Computed values

We ran DFT-PBEsol on Hf3Ge3Si6N16 in P1 and found that its mean atomic volume is 12.3 A^3/atom.
When K₃NbO₈ in I-42m, No. 121 (+2.4% (100) biaxial strain) is calculated with PBE0@PBE, the computed bandgap energy is 5.88 eV.